First-principles data

| formula | case | theory | remark | log10 of the equilibrium fractional coverage by the intact molecule, ignoring reactions (250 °C) |
|---|---|---|---|---|
| methylated amorphous SiO2 with 2.8 Si-CH3/nm² and 1.4 OH/nm² (model of SiOCH) | PCl3 adsorbed, in-plane cell area 1.45 nm², pressure of the gas 10 Pa | transition-state theory on ωB97M-V//r2SCAN+rVV10 | not checked against measurements; one patch of a glass that a learned potential made; the slab may have a lower form | -7.4 |